DFT results

## H-saturated 4H-SiC(000-1) (one H on each topmost C) after 1.0 O/nm² of adsorption, 0.98 nm² supercell
r2SCAN+rVV10 results
remark: a rebuilt layer, which a real surface needn't reach; on the hexagonally stacked one of this polytype's two terraces
mean Bader charge of added O bonded to 3 Si: -1.71 e
mean O-Si bond distance for added O coordinated to 3 Si: 1.850 Å

## a rearranged form of α-cristobalite SiO2(101) with NH2, after adsorbing 0.6 HCl per nm², 1.63 nm² cell
r2SCAN+rVV10 results
remark: the surface is metastable, as it has a lower form
mean Bader charge (added Cl held by hydrogen bonds alone): -0.77 e

## GaN(0001), with OH on three in four of the top Ga atoms and H2O on the rest, after adsorbing 7.6 HCl per nm², 1.05 nm² cell
r2SCAN+rVV10 results
remark: a rebuilt layer, which a real surface needn't reach; the polar slab has an unscreened field; the starting surface has a lower form
mean Bader charge of added H bonded to 1 N: 0.44 e
mean H-N bond distance for added H coordinated to 1 N: 1.028 Å

## initially bare monoclinic WO3(001), after adsorbing 0.9 HBr per nm², 1.08 nm² cell
r2SCAN+rVV10 results
mean Bader charge of added H bonded to 1 O: 0.60 e
mean H-O bond distance for added H coordinated to 1 O: 1.026 Å

## ZrN(100), initially unterminated, after 9.5 N/nm² were exchanged for 2 O each, 0.84 nm² supercell
r2SCAN+rVV10 results
remark: a rebuilt layer, which a real surface needn't reach; the slab may be too thin
mean Bader charge of added O bonded to 2 Zr: -1.27 e
mean O-Zr bond distance for added O coordinated to 2 Zr: 1.986 Å